Crystal & Space group & System & Method & Remark & Result \\
\hline
Ru$_{2}$Al$_{3}$ & #139 & missing Al atom & DFT-r2SCAN & this method missed its lab check on diffusion in compounds; uses lower magnetic states in which it wasn't relaxed & effective defect formation energy in the stoichiometric compound at 300 °C 2.34 eV \\
adsorbed atomic Ta on Al-terminated Al$_{3}$Ta(101) (D0_22 structure) & - & ideal cut, lowest-energy termination & DFT-r2SCAN & not checked against measurements; its lowest form is Ta on Al's site plus Al adatom; this ideal face wouldn't be stable in equilibrium & E$_{form}$^eff (T = 300 °C, vs. bulk crystal at exact stoichiometry) 0.18 eV \\